First-principles data

Formula	System	Functional	Remark	Energy of defect formation with the Fermi level at the gap centre [eV]	Energetically most favorable charge state, Fermi level halfway between VBM and CBM [e]
trigonal YOF	lithium interstitial, with the pure elements as reservoirs	rev-vdW-DF2 with HSE06 band edges	a lower state may be missing; not checked against measurements	-0.44	1